Relaxed structures from a DFT study of Al(CH3)Cl adsorbed on Al/Cu-terminated η2-CuAl(001) (axes b < c < a)

They can include metastable forms and reference structures, such as a clean host or a free molecule. Learned potentials proposed many of the starting structures, and made any amorphous part.

A slab (Al61CClCu55H3), relaxed in rev-vdW-DF2 with the first 80 atoms held:
121
Lattice="11.861 0 0 -5.7262 10.3872 0 0 0 30" pbc="T T F"
Al 3.222 1.439 6
Cu 5.719 1.651 6.026
Al -0.295 3.516 6
Cu 2.202 3.728 6.026
Al 8.048 5.594 6
Cu -1.315 5.806 6.026
Al 4.531 7.671 6
Cu 7.028 7.883 6.026
Al 1.013 9.749 6
Cu 3.511 9.961 6.026
Al 8.217 1.863 6.053
Al 4.699 3.94 6.053
Al 1.182 6.018 6.053
Al -2.335 8.095 6.053
Al 6.008 10.173 6.053
Cu 1.074 1.818 7.314
Cu 9.417 3.895 7.314
Cu 5.9 5.973 7.314
Cu 2.382 8.05 7.314
Cu -1.135 10.128 7.314
Cu 10.333 1.429 7.399
Cu 6.815 3.507 7.399
Cu 3.298 5.584 7.399
Cu -0.219 7.662 7.399
Cu -3.737 9.739 7.399
Al 5.745 1.694 8.638
Al 2.228 3.772 8.638
Al -1.29 5.849 8.638
Al 7.054 7.926 8.638
Al 3.536 10.004 8.638
Al 2.954 0.985 8.86
Al -0.563 3.063 8.86
Al 7.78 5.14 8.86
Al 4.263 7.217 8.86
Al 0.745 9.295 8.86
Al 0.163 0.276 9.083
Al 8.507 2.353 9.083
Al 4.989 4.431 9.083
Al 1.472 6.508 9.083
Al -2.046 8.586 9.083
Cu 7.436 0.541 10.321
Cu 3.919 2.618 10.321
Cu 0.401 4.696 10.321
Cu -3.116 6.773 10.321
Cu 5.227 8.851 10.321
Cu 4.834 0.152 10.406
Cu 1.317 2.229 10.406
Cu -2.201 4.307 10.406
Cu 6.143 6.384 10.406
Cu 2.625 8.462 10.406
Al 9.552 0.107 11.668
Cu 0.189 0.319 11.694
Al 2.686 0.531 11.72
Al 6.035 2.185 11.668
Cu 8.532 2.397 11.694
Al -0.832 2.608 11.72
Al 2.517 4.262 11.668
Cu 5.015 4.474 11.694
Al 7.512 4.686 11.72
Al -1 6.34 11.668
Cu 1.497 6.551 11.694
Al 3.995 6.763 11.72
Al -4.518 8.417 11.668
Cu -2.02 8.629 11.694
Al 0.477 8.841 11.72
Cu 7.404 0.486 12.982
Cu 3.886 2.564 12.982
Cu 0.369 4.641 12.982
Cu -3.148 6.718 12.982
Cu 5.195 8.796 12.982
Cu 4.802 0.097 13.067
Cu 1.284 2.175 13.067
Cu -2.233 4.252 13.067
Cu 6.111 6.33 13.067
Cu 2.593 8.407 13.067
Al 0.214 0.362 14.305
Al 8.557 2.44 14.305
Al 5.04 4.517 14.305
Al 1.523 6.595 14.305
Al -1.995 8.672 14.305
Al 2.271 3.834 14.526
Al -1.254 5.911 14.536
Al 7.087 7.995 14.526
Al 5.754 1.733 14.588
Al 3.566 10.03 14.589
Al 2.948 1.042 14.738
Al -0.537 3.109 14.74
Al 7.808 5.185 14.74
Al 4.316 7.239 14.738
Al 0.774 9.345 14.762
Cu 7.691 0.972 16.078
Cu 10.226 1.315 16.074
Cu 6.767 3.358 16.073
Cu 3.222 5.437 16.062
Cu -0.302 7.522 16.086
Cu -3.829 9.601 16.062
Cu 4.187 3.056 16.187
Cu 0.663 5.141 16.165
Cu -2.853 7.217 16.165
Cu 5.481 9.297 16.186
Al 0.57 0.995 17.12
Al 5.422 5.134 17.12
Al 1.92 7.247 17.11
Al -1.615 9.335 17.11
Cu 3.038 1.143 17.233
Cu -0.471 3.22 17.231
Cu 7.874 5.297 17.23
Cu 4.36 7.367 17.233
Al 2.001 3.388 17.302
Al -1.542 5.421 17.278
Al 6.827 7.543 17.302
Cu 0.849 9.471 17.251
Al 8.887 2.999 17.384
Al 5.52 1.387 17.487
Al 3.376 9.659 17.489
Al 7.363 0.416 19.248
Cl 8.535 2.405 19.616
H 0.718 9.215 21.042
C 1.26 10.172 21.075
H 6.368 0.511 21.623
H 2.193 10.02 21.64

A slab (Al61CClCu55H3), relaxed in rev-vdW-DF2 with the first 80 atoms held:
121
Lattice="11.861 0 0 -5.7262 10.3872 0 0 0 30" pbc="T T F"
Al 3.222 1.439 6
Cu 5.719 1.651 6.026
Al -0.295 3.516 6
Cu 2.202 3.728 6.026
Al 8.048 5.594 6
Cu -1.315 5.806 6.026
Al 4.531 7.671 6
Cu 7.028 7.883 6.026
Al 1.013 9.749 6
Cu 3.511 9.961 6.026
Al 8.217 1.863 6.053
Al 4.699 3.94 6.053
Al 1.182 6.018 6.053
Al -2.335 8.095 6.053
Al 6.008 10.173 6.053
Cu 1.074 1.818 7.314
Cu 9.417 3.895 7.314
Cu 5.9 5.973 7.314
Cu 2.382 8.05 7.314
Cu -1.135 10.128 7.314
Cu 10.333 1.429 7.399
Cu 6.815 3.507 7.399
Cu 3.298 5.584 7.399
Cu -0.219 7.662 7.399
Cu -3.737 9.739 7.399
Al 5.745 1.694 8.638
Al 2.228 3.772 8.638
Al -1.29 5.849 8.638
Al 7.054 7.926 8.638
Al 3.536 10.004 8.638
Al 2.954 0.985 8.86
Al -0.563 3.063 8.86
Al 7.78 5.14 8.86
Al 4.263 7.217 8.86
Al 0.745 9.295 8.86
Al 0.163 0.276 9.083
Al 8.507 2.353 9.083
Al 4.989 4.431 9.083
Al 1.472 6.508 9.083
Al -2.046 8.586 9.083
Cu 7.436 0.541 10.321
Cu 3.919 2.618 10.321
Cu 0.401 4.696 10.321
Cu -3.116 6.773 10.321
Cu 5.227 8.851 10.321
Cu 4.834 0.152 10.406
Cu 1.317 2.229 10.406
Cu -2.201 4.307 10.406
Cu 6.143 6.384 10.406
Cu 2.625 8.462 10.406
Al 9.552 0.107 11.668
Cu 0.189 0.319 11.694
Al 2.686 0.531 11.72
Al 6.035 2.185 11.668
Cu 8.532 2.397 11.694
Al -0.832 2.608 11.72
Al 2.517 4.262 11.668
Cu 5.015 4.474 11.694
Al 7.512 4.686 11.72
Al -1 6.34 11.668
Cu 1.497 6.551 11.694
Al 3.995 6.763 11.72
Al -4.518 8.417 11.668
Cu -2.02 8.629 11.694
Al 0.477 8.841 11.72
Cu 7.404 0.486 12.982
Cu 3.886 2.564 12.982
Cu 0.369 4.641 12.982
Cu -3.148 6.718 12.982
Cu 5.195 8.796 12.982
Cu 4.802 0.097 13.067
Cu 1.284 2.175 13.067
Cu -2.233 4.252 13.067
Cu 6.111 6.33 13.067
Cu 2.593 8.407 13.067
Al 0.214 0.362 14.305
Al 8.557 2.44 14.305
Al 5.04 4.517 14.305
Al 1.523 6.595 14.305
Al -1.995 8.672 14.305
Al 5.777 1.756 14.534
Al 2.275 3.836 14.528
Al 7.088 7.991 14.53
Al 3.578 10.066 14.53
Al -1.281 5.87 14.63
Al -0.515 3.076 14.732
Al 7.77 5.189 14.731
Al 4.293 7.264 14.735
Al 2.981 1.046 14.751
Al 0.773 9.342 14.774
Cu 10.246 1.282 16.073
Cu 6.737 3.357 16.066
Cu 0.656 5.114 16.113
Cu 3.212 5.462 16.064
Cu -2.851 7.208 16.148
Cu -3.821 9.61 16.059
Cu 7.69 0.956 16.18
Cu 4.18 3.073 16.17
Cu -0.256 7.501 16.164
Cu 5.498 9.296 16.166
Al -1.603 9.412 17.011
Al 0.593 1 17.121
Al 8.942 3.082 17.122
Al 5.415 5.148 17.114
Cu -0.464 3.207 17.224
Cu 7.868 5.294 17.218
Cu 4.405 7.375 17.225
Cu 3.041 1.19 17.254
Al 5.534 1.339 17.335
Al 1.999 3.434 17.331
Al 6.862 7.553 17.324
Cu 0.835 9.426 17.312
Al 3.298 9.571 17.287
Al 1.964 7.136 17.377
Al -1.508 5.449 17.536
Al -0.53 7.408 18.857
Cl 1.531 6.655 19.651
H -2.32 8.954 19.964
C -1.363 8.506 20.276
H -0.693 9.319 20.593
H -1.566 7.857 21.143

A slab (Al61CClCu55H3), relaxed in rev-vdW-DF2 with the first 80 atoms held:
121
Lattice="11.861 0 0 -5.7262 10.3872 0 0 0 30" pbc="T T F"
Al 3.222 1.439 6
Cu 5.719 1.651 6.026
Al -0.295 3.516 6
Cu 2.202 3.728 6.026
Al 8.048 5.594 6
Cu -1.315 5.806 6.026
Al 4.531 7.671 6
Cu 7.028 7.883 6.026
Al 1.013 9.749 6
Cu 3.511 9.961 6.026
Al 8.217 1.863 6.053
Al 4.699 3.94 6.053
Al 1.182 6.018 6.053
Al -2.335 8.095 6.053
Al 6.008 10.173 6.053
Cu 1.074 1.818 7.314
Cu 9.417 3.895 7.314
Cu 5.9 5.973 7.314
Cu 2.382 8.05 7.314
Cu -1.135 10.128 7.314
Cu 10.333 1.429 7.399
Cu 6.815 3.507 7.399
Cu 3.298 5.584 7.399
Cu -0.219 7.662 7.399
Cu -3.737 9.739 7.399
Al 5.745 1.694 8.638
Al 2.228 3.772 8.638
Al -1.29 5.849 8.638
Al 7.054 7.926 8.638
Al 3.536 10.004 8.638
Al 2.954 0.985 8.86
Al -0.563 3.063 8.86
Al 7.78 5.14 8.86
Al 4.263 7.217 8.86
Al 0.745 9.295 8.86
Al 0.163 0.276 9.083
Al 8.507 2.353 9.083
Al 4.989 4.431 9.083
Al 1.472 6.508 9.083
Al -2.046 8.586 9.083
Cu 7.436 0.541 10.321
Cu 3.919 2.618 10.321
Cu 0.401 4.696 10.321
Cu -3.116 6.773 10.321
Cu 5.227 8.851 10.321
Cu 4.834 0.152 10.406
Cu 1.317 2.229 10.406
Cu -2.201 4.307 10.406
Cu 6.143 6.384 10.406
Cu 2.625 8.462 10.406
Al 9.552 0.107 11.668
Cu 0.189 0.319 11.694
Al 2.686 0.531 11.72
Al 6.035 2.185 11.668
Cu 8.532 2.397 11.694
Al -0.832 2.608 11.72
Al 2.517 4.262 11.668
Cu 5.015 4.474 11.694
Al 7.512 4.686 11.72
Al -1 6.34 11.668
Cu 1.497 6.551 11.694
Al 3.995 6.763 11.72
Al -4.518 8.417 11.668
Cu -2.02 8.629 11.694
Al 0.477 8.841 11.72
Cu 7.404 0.486 12.982
Cu 3.886 2.564 12.982
Cu 0.369 4.641 12.982
Cu -3.148 6.718 12.982
Cu 5.195 8.796 12.982
Cu 4.802 0.097 13.067
Cu 1.284 2.175 13.067
Cu -2.233 4.252 13.067
Cu 6.111 6.33 13.067
Cu 2.593 8.407 13.067
Al 0.214 0.362 14.305
Al 8.557 2.44 14.305
Al 5.04 4.517 14.305
Al 1.523 6.595 14.305
Al -1.995 8.672 14.305
Al 5.78 1.766 14.522
Al 2.269 3.843 14.529
Al 7.094 7.995 14.527
Al 3.589 10.076 14.514
Al -1.265 5.893 14.551
Al 2.987 1.03 14.748
Al -0.516 3.091 14.748
Al 7.778 5.187 14.729
Al 4.282 7.272 14.743
Al 0.793 9.348 14.801
Cu -0.277 7.511 16.006
Cu 10.237 1.289 16.073
Cu 6.74 3.351 16.066
Cu 3.207 5.456 16.058
Cu -3.808 9.595 16.072
Cu 7.683 0.952 16.191
Cu 4.173 3.059 16.181
Cu 0.634 5.139 16.169
Cu -2.841 7.19 16.151
Cu 5.49 9.288 16.171
Al 0.584 0.995 17.112
Al 8.946 3.096 17.139
Al 5.413 5.143 17.1
Cu 3.049 1.132 17.247
Cu -0.476 3.226 17.245
Cu 7.875 5.291 17.215
Cu 4.359 7.361 17.236
Al -1.632 9.245 17.197
Al 5.506 1.292 17.315
Al 1.992 3.398 17.305
Al 6.841 7.536 17.3
Cu 0.797 9.409 17.349
Al 3.268 9.54 17.264
Al -1.488 5.531 17.48
Al 1.877 7.031 17.474
Al 0.433 7.986 19.381
Cl -1.265 6.369 19.658
C 0.513 8.776 21.18
H 1.332 9.508 21.242
H -0.427 9.298 21.418
H 0.676 8.005 21.948

A slab (Al61CClCu55H3), relaxed in rev-vdW-DF2 with the first 80 atoms held:
121
Lattice="11.861 0 0 -5.7262 10.3872 0 0 0 30" pbc="T T F"
Al 3.222 1.439 6
Cu 5.719 1.651 6.026
Al -0.295 3.516 6
Cu 2.202 3.728 6.026
Al 8.048 5.594 6
Cu -1.315 5.806 6.026
Al 4.531 7.671 6
Cu 7.028 7.883 6.026
Al 1.013 9.749 6
Cu 3.511 9.961 6.026
Al 8.217 1.863 6.053
Al 4.699 3.94 6.053
Al 1.182 6.018 6.053
Al -2.335 8.095 6.053
Al 6.008 10.173 6.053
Cu 1.074 1.818 7.314
Cu 9.417 3.895 7.314
Cu 5.9 5.973 7.314
Cu 2.382 8.05 7.314
Cu -1.135 10.128 7.314
Cu 10.333 1.429 7.399
Cu 6.815 3.507 7.399
Cu 3.298 5.584 7.399
Cu -0.219 7.662 7.399
Cu -3.737 9.739 7.399
Al 5.745 1.694 8.638
Al 2.228 3.772 8.638
Al -1.29 5.849 8.638
Al 7.054 7.926 8.638
Al 3.536 10.004 8.638
Al 2.954 0.985 8.86
Al -0.563 3.063 8.86
Al 7.78 5.14 8.86
Al 4.263 7.217 8.86
Al 0.745 9.295 8.86
Al 0.163 0.276 9.083
Al 8.507 2.353 9.083
Al 4.989 4.431 9.083
Al 1.472 6.508 9.083
Al -2.046 8.586 9.083
Cu 7.436 0.541 10.321
Cu 3.919 2.618 10.321
Cu 0.401 4.696 10.321
Cu -3.116 6.773 10.321
Cu 5.227 8.851 10.321
Cu 4.834 0.152 10.406
Cu 1.317 2.229 10.406
Cu -2.201 4.307 10.406
Cu 6.143 6.384 10.406
Cu 2.625 8.462 10.406
Al 9.552 0.107 11.668
Cu 0.189 0.319 11.694
Al 2.686 0.531 11.72
Al 6.035 2.185 11.668
Cu 8.532 2.397 11.694
Al -0.832 2.608 11.72
Al 2.517 4.262 11.668
Cu 5.015 4.474 11.694
Al 7.512 4.686 11.72
Al -1 6.34 11.668
Cu 1.497 6.551 11.694
Al 3.995 6.763 11.72
Al -4.518 8.417 11.668
Cu -2.02 8.629 11.694
Al 0.477 8.841 11.72
Cu 7.404 0.486 12.982
Cu 3.886 2.564 12.982
Cu 0.369 4.641 12.982
Cu -3.148 6.718 12.982
Cu 5.195 8.796 12.982
Cu 4.802 0.097 13.067
Cu 1.284 2.175 13.067
Cu -2.233 4.252 13.067
Cu 6.111 6.33 13.067
Cu 2.593 8.407 13.067
Al 0.214 0.362 14.305
Al 8.557 2.44 14.305
Al 5.04 4.517 14.305
Al 1.523 6.595 14.305
Al -1.995 8.672 14.305
Al 5.756 1.761 14.546
Al 2.275 3.837 14.537
Al -1.253 5.917 14.531
Al 7.099 8.003 14.534
Al 3.566 10.014 14.604
Al 2.964 1.042 14.746
Al 4.322 7.245 14.748
Al 0.769 9.335 14.743
Al -0.534 3.121 14.758
Al 7.813 5.196 14.756
Cu -0.302 7.526 16.046
Cu 7.674 0.967 16.068
Cu 10.253 1.301 16.068
Cu 6.741 3.367 16.064
Cu 3.214 5.455 16.073
Cu -3.799 9.603 16.086
Cu 4.21 3.064 16.216
Cu 0.669 5.144 16.184
Cu -2.844 7.227 16.195
Cu 5.498 9.312 16.196
Al 0.613 1.012 17.109
Al 8.927 3.062 17.134
Al 5.419 5.177 17.107
Al 1.914 7.286 17.109
Cu 3.086 1.151 17.247
Cu 4.345 7.415 17.243
Al -1.584 9.335 17.162
Cu 0.827 9.468 17.235
Cu -0.461 3.226 17.262
Al 2.021 3.393 17.313
Cu 7.88 5.301 17.256
Al -1.511 5.466 17.31
Al 6.827 7.553 17.315
Al 5.584 1.375 17.489
Al 3.407 9.759 17.55
Al 1.556 10.047 19.435
Cl 6.361 1.825 19.689
H 1.954 8.262 21.235
C 1.498 9.263 21.233
H 0.458 9.17 21.581
H 2.042 9.889 21.957

A slab (Al61CClCu55H3), relaxed in rev-vdW-DF2 with the first 80 atoms held:
121
Lattice="11.861 0 0 -5.7262 10.3872 0 0 0 30" pbc="T T F"
Al 3.222 1.439 6
Cu 5.719 1.651 6.026
Al -0.295 3.516 6
Cu 2.202 3.728 6.026
Al 8.048 5.594 6
Cu -1.315 5.806 6.026
Al 4.531 7.671 6
Cu 7.028 7.883 6.026
Al 1.013 9.749 6
Cu 3.511 9.961 6.026
Al 8.217 1.863 6.053
Al 4.699 3.94 6.053
Al 1.182 6.018 6.053
Al -2.335 8.095 6.053
Al 6.008 10.173 6.053
Cu 1.074 1.818 7.314
Cu 9.417 3.895 7.314
Cu 5.9 5.973 7.314
Cu 2.382 8.05 7.314
Cu -1.135 10.128 7.314
Cu 10.333 1.429 7.399
Cu 6.815 3.507 7.399
Cu 3.298 5.584 7.399
Cu -0.219 7.662 7.399
Cu -3.737 9.739 7.399
Al 5.745 1.694 8.638
Al 2.228 3.772 8.638
Al -1.29 5.849 8.638
Al 7.054 7.926 8.638
Al 3.536 10.004 8.638
Al 2.954 0.985 8.86
Al -0.563 3.063 8.86
Al 7.78 5.14 8.86
Al 4.263 7.217 8.86
Al 0.745 9.295 8.86
Al 0.163 0.276 9.083
Al 8.507 2.353 9.083
Al 4.989 4.431 9.083
Al 1.472 6.508 9.083
Al -2.046 8.586 9.083
Cu 7.436 0.541 10.321
Cu 3.919 2.618 10.321
Cu 0.401 4.696 10.321
Cu -3.116 6.773 10.321
Cu 5.227 8.851 10.321
Cu 4.834 0.152 10.406
Cu 1.317 2.229 10.406
Cu -2.201 4.307 10.406
Cu 6.143 6.384 10.406
Cu 2.625 8.462 10.406
Al 9.552 0.107 11.668
Cu 0.189 0.319 11.694
Al 2.686 0.531 11.72
Al 6.035 2.185 11.668
Cu 8.532 2.397 11.694
Al -0.832 2.608 11.72
Al 2.517 4.262 11.668
Cu 5.015 4.474 11.694
Al 7.512 4.686 11.72
Al -1 6.34 11.668
Cu 1.497 6.551 11.694
Al 3.995 6.763 11.72
Al -4.518 8.417 11.668
Cu -2.02 8.629 11.694
Al 0.477 8.841 11.72
Cu 7.404 0.486 12.982
Cu 3.886 2.564 12.982
Cu 0.369 4.641 12.982
Cu -3.148 6.718 12.982
Cu 5.195 8.796 12.982
Cu 4.802 0.097 13.067
Cu 1.284 2.175 13.067
Cu -2.233 4.252 13.067
Cu 6.111 6.33 13.067
Cu 2.593 8.407 13.067
Al 0.214 0.362 14.305
Al 8.557 2.44 14.305
Al 5.04 4.517 14.305
Al 1.523 6.595 14.305
Al -1.995 8.672 14.305
Al 5.788 1.762 14.53
Al 2.266 3.837 14.519
Al 7.119 7.998 14.518
Al 3.574 10.07 14.523
Al -1.271 5.916 14.558
Al 2.992 1.03 14.745
Al -0.522 3.086 14.723
Al 4.284 7.264 14.741
Al 0.771 9.349 14.743
Al 7.784 5.22 14.775
Cu -0.313 7.549 16.037
Cu -3.784 9.597 16.037
Cu 10.251 1.282 16.058
Cu 6.745 3.372 16.078
Cu 3.208 5.441 16.054
Cu 7.7 0.99 16.183
Cu 4.181 3.053 16.171
Cu 0.645 5.124 16.151
Cu 5.478 9.277 16.156
Cu -2.818 7.21 16.283
Al 0.593 0.945 17.121
Al 8.953 3.084 17.139
Al 5.395 5.123 17.139
Al 1.851 7.201 17.128
Cu 3.041 1.135 17.238
Cu -0.449 3.173 17.213
Cu 4.31 7.357 17.245
Al 6.752 7.494 17.227
Cu 0.841 9.445 17.234
Al 5.49 1.258 17.268
Al 1.997 3.384 17.296
Cu 7.888 5.302 17.298
Al 3.303 9.608 17.296
Al -1.433 5.421 17.46
Al -1.651 9.235 17.489
Al -2.825 7.573 19.029
Cl -1.193 6.013 19.71
H 6.959 8.419 20.357
C -4.08 7.713 20.552
H 7.341 6.736 20.803
H -3.522 8.08 21.43
